Formula, System, Theory, Remark, Added area-specific resistance vs. the undoped boundary [fΩ m²], Sharvin-corrected specific resistance [fΩ m²], R̄ [%], Area-normalized Landauer conductance [×10¹⁵ S/m²]
tin impurity in the Σ = 5 (001) twist grain boundary of bcc molybdenum, "substituting for Mo, 2.01 solute atoms per nm²", PBEsol + Landauer transport, the same calculation in r2SCAN missed its lab check on pure metals' clean boundaries; may not be converged, 0.080, 1.15, 59.4, 0.5167